Calculated properties

Q: What does RPBE on rescaled r2SCAN geometries give for an unsupported (100) film with a thickness of 3.1 nm, made of cobalt disilicide (Fm-3m) (23 atomic planes thick, silicon outermost on each side) (remark: not checked against measurements)?
A: The per-atom excess energy E_exc vs. bulk (0 K, extra atoms vs. diamond Si) is 0.083 eV/atom and the E_excess/A_nominal at 0 K (surplus atoms vs. diamond Si) is 1.60 J m-2.

Q: What does RPBE on r2SCAN+rVV10 geometries give for one Ag atom on free-standing monolayer 1T-HfS2 with two S vacancies, one in each face and as close as they can be (remark: not checked against measurements)?
A: The penetration barrier through the sheet from the landing site is 1.84 eV.

Task: estimate the LAK on r2SCAN geometries result for an In atom (neighbours O at 2.04, 2.05, 2.05 and 2.16 Å; nearest metal Zn at 3.21 Å; 2.32 Å from the defect) at an O vacancy (charge +2; the missing O was bonded to 3 In and 1 Ga; nearest metals Ga at 2.1 Å, In at 2.3 Å, In at 2.6 Å, In at 2.6 Å and Ga at 3.3 Å) in low-density a-InGaZnO4 model with ρ = 5.53 g·cm⁻³ (remark: such values missed their lab check, which had only other elements; a learned potential made the glass; includes a lasting rearrangement of the glass).
Answer: indium-115 quadrupolar coupling C_Q -232 MHz and EFG asymmetry parameter η 0.79

Task: estimate the CCSD(T)//ωB97X-D3(BJ) result for the electron-induced heterolytic cleavage ScCl2 → ScCl⁺ + Cl⁻ in the gas phase (remark: not checked against measurements).
Answer: 0 K thermochemical threshold energy 7.97 eV

Task: estimate the ωB97X-D3(BJ) result for gaseous V(OiPr)2 (name: diisopropoxovanadium).
Answer: Hirshfeld charge on V 0.39 e, Hirshfeld charge on each isopropoxo ligand -0.20 e, Hirshfeld spin on V 2.99 and Hirshfeld spin population on each isopropoxo ligand 0.01

Task: estimate the PBEsol result for the Σ3 (112)[1-10] symmetric tilt grain boundary in rock-salt MgO (remark: from thin grains and few k-points, so it can be tenths of an eV off).
Answer: energy of the highest occupied state relative to the bulk valence-band top 0.22 eV and lowest unoccupied level relative to the bulk CBM -1.02 eV

Q: What does LAK on r2SCAN geometries give for a Zn atom (bonded to 4 O at 1.88 to 2.17 Å) in amorphous phase of In-Ga-Zn-O with 1:1:2 cation stoichiometry (quenched, defect-free, sample ID 3) (remark: such values missed their lab check; a learned potential made the glass)?
A: The QCC C_Q for Zn-67 is 31.3 MHz.

Task: estimate the r2SCAN molecular dynamics result for one impact of a neutral 25 eV Ar atom on bromine-terminated silicon (100) in the 2×1 reconstruction (one Br at each end of every dimer) (incident along the normal, on a line that passes 0.93 Å from Br 2.1 Å above the top and 0.70 Å from Si at the top, slab at 0 K, depths below the host's highest atom, negative above it) (remark: one trajectory, not a mean).
Answer: total kinetic energy of the slab atoms after 1.2 fs 0.00 eV, total kinetic energy of the slab atoms after 7.1 fs 0.00 eV, total kinetic energy of the slab atoms after 13 fs 0.00 eV, total kinetic energy of the slab atoms after 19.2 fs 0.14 eV, total kinetic energy of the slab atoms after 26.8 fs 3.15 eV and total kinetic energy of the slab atoms after 28.6 fs 4.93 eV

Q: What does r2SCAN give for interstitial H in amorphous In-Ga-Zn-O with an In:Ga:Zn atomic ratio of 1:3:6 (averaged over O sites with 1 Ga + 3 Zn neighbours) (remark: a learned potential made the glass; not checked against measurements)?
A: The energy referenced to the average over O sites, charge +1 is 0.06 eV.

Q: What does HISS give for a substitutional chlorine impurity (Cl_O) in amorphous In-Ga-Zn-O of composition In:Ga:Zn = 5:1:3 (threefold O site in the pristine host, with Ga at 1.79 Å, Zn at 1.88 Å and In at 2.10 Å) (remark: a learned potential made the glass; not checked against measurements; one site in one model)?
A: The (+/−) CTL below the CBM is -0.76 eV.

Task: estimate the PBE0-D3(BJ) result for the gas-phase reaction MoCl4(PMe3)2 + H2 → MoHCl3(PMe3)2 + HCl.
Answer: transition-state imaginary wavenumber (magnitude) 423 cm-1, H···H separation in the TS geometry for the bond undergoing cleavage 1.615 Å, d_TS(Mo-Cl), breaking bond 2.787 Å, TS Cl-H bond distance (bond being made) 1.317 Å and TS Mo-H bond distance (bond being made) 1.714 Å

Q: What does r2SCAN give for ferroelectric orthorhombic (Pca2_1) ZrO2 with 3.12% uncompensated oxygen vacancies (per O site) (film orientation: (111), biaxial strain: -2%, cell: Zr32O62, single domain, long axis: 1, polarization direction (fluorite reference): 3) (remark: not checked against measurements)?
A: The effective piezoelectric coefficient d33,f of a clamped film along the film normal is -3.41 pm/V.

Q: What does r2SCAN+rVV10 give for monoclinic (P21/c) ZrO2 with Ge on 6.25% of the cation sites (clamped to the polar phase's (001) plane at -1% biaxial strain, in its own lowest orientation, one quasi-random Zr30Ge2O64 cell)?
A: The average Born effective charge of Ge is 4.49 e, the average Born effective charge of Zr is 5.29 e and the average Born effective charge of O is -2.62 e.

Q: What does harmonic transition-state theory on RPBE//rev-vdW-DF2 give for the conversion of hexafluoroacetylacetonate and H2O to hexafluoroacetylacetone (enol) and OH on ruthenium (0001) (all species adsorbed) (Hhfac: hexafluoroacetylacetone (enol), hfac: hexafluoroacetylacetonate)?
A: The log10 of the backward rate constant in site⁻¹ s⁻¹ at 300 °C and unit coverages is 11.9.

Task: estimate the LDA result for tetragonal P42/nmc Hf0.5Zr0.5O2 with Sr substituting 3.12% of the cation sites and charge-compensating vacancies on 1.56% of the O sites (in-plane cell vectors of the polar phase's (111) plane scaled by -1% biaxial strain, own orientation of lowest energy, one special quasi-random Zr16Hf15SrO63 cell) (remark: the same calculation in r2SCAN+rVV10 missed its lab check; the tetragonal cell is distorted, and is tetragonal only on average).
Answer: ε_r^S (static, mean) 29.4, static relative permittivity perpendicular to the film plane, strain held fixed, 4-fold axis inclined about 55° to the normal 29.2, minimum principal value of the static relative permittivity tensor at fixed strain 23.4, middle eigenvalue of the static dielectric tensor at fixed strain 30.4 and maximum principal static dielectric constant, strain-clamped 34.5

Q: What does PBEsol ΔSCF on r2SCAN geometries give for an O atom (bonded to 4 Al at 1.82 to 2.14 Å; 4.4 Å into the amorphous Al2O3 from the electrode's outer plane) in a stack of metal-insulator-metal stack (amorphous Al2O3, Mo(110) electrodes, O excess of 6.2 atoms/nm²) (remark: atoms' shifts narrowly missed their lab check; one small model of the interface; the stack has a lower, rebuilt form; the oxide's binding energies are probably too high)?
A: The O 1s binding energy relative to the Fermi level, calibrated to one measured line is 533.11 eV.

Task: estimate the HSE06-D3(BJ)//r2SCAN+rVV10 result for the reaction C2H4(g) → C2H4* (addition to dangling bonds; one C atom bonds to the bare site) at a bare C atom on otherwise H-covered 4H-SiC(000-1) (H adsorbed on a neighbouring C atom, 0.98 nm² slab cell) (remark: r2SCAN+rVV10 missed its lab check on barriers).
Answer: energy barrier measured from the adsorbed state 0.12 eV, transition-state energy relative to the separated reactants -0.14 eV, ΔE‡_rev 0.88 eV and overall reaction barrier, maximum energy rise from any state to a subsequent state 0.12 eV

Task: estimate the r2SCAN+rVV10 result for Co(CO)3(NO) on Ir(111) bearing a (2×2) quarter layer of O at fcc sites (non-dissociative adsorption, θ = 0.98 nm⁻²) (remark: not checked against measurements; partly dissociated, with a bond stretched by over 18%; at best metastable, as a reacted form is lower in r2SCAN+rVV10).
Answer: E_ads (negative for stable adsorption) -2.21 eV

Task: estimate the PBE0-D3(BJ) result for the gas-phase reaction SeHF → SeH + F.
Answer: Se-L bond length in the reactant (L = leaving ligand, bound through F) 1.753 Å, overall Wiberg-Mayer bond order between the leaving ligand and the rest of the complex 0.76, relaxed force constant of the bond that breaks 416 N/m, q_Bader(leaving ligand) in the reactant -0.61 e and D_e to unrelaxed fragments 332 kJ/mol

Task: estimate the PBEsol ΔSCF on r2SCAN+rVV10 geometries result for a Cl atom (bonded to W) of intact adsorbed WOCl4 on bare RuAl(110) (coverage 1.00 per nm²) (remark: its lab check passed, but had no case like this; at best metastable, as a reacted form is lower; a charge-transfer final state, so the main line may lie higher).
Answer: Cl 2p3/2 binding energy (referenced to the Fermi level, calibrated to one measured line) 198.01 eV

Task: estimate the PBE0-D3(BJ) result for the gas-phase reaction GaCl2(OtBu) → GaCl(OtBu) + Cl (remark: not checked against measurements).
Answer: bond dissociation enthalpy (BDE) at 298 K 402.1 kJ/mol and reaction entropy at 298 K and 1 bar 140 J/(mol K)

Task: estimate the r2SCAN-D4/SMD//B3LYP-D4 result for HF2⁻ attack on cluster-modeled low-k organosilicate (SiF3-CH3) in water with Si-C bond rupture (associative pathway, 4 additional explicit waters, etchant concentration 1 mol/L) (remark: this method missed its lab check; the change with temperature is unreliable).
Answer: log10 of the per-bond transition state theory rate in s⁻¹ at 80 °C in 1 M etchant -2.6

Q: What does TASK on r2SCAN geometries give for β-Ga2O3 (C2/m) with Ta on 2.5% of the Ga sites (9.5×10²⁰ cm⁻³) (periodic array of neutral dopants, site beside 6 O, at the undoped r2SCAN lattice, no spin-orbit coupling) (remark: the same calculation in HSE06 missed its lab check)?
A: The shift of the absorption onset to higher energy on filling the rigid bands of the undoped host with as many electrons is 0.982 eV, the Drude effective mass of the dopant-free host with as many conduction electrons, modelled with rigid bands is 0.438 mₑ and the ħω_p (unscreened, undoped host in the RBA, equal electron density) is 1.73 eV.

Q: What does HSE06 ΔSCF give for an N atom (bonded to 2 Si at 1.69 to 1.72 Å and 1 Ga at 1.91 Å; 0.9 Å into the amorphous Si3N4 from the interface) in a stack of Si3N4 on GaN(1-100) (remark: atoms' shifts narrowly missed their lab check; one small model of the interface; includes this model's interface dipole)?
A: The N 1s CLS vs. mean BE inside GaN is -0.83 eV.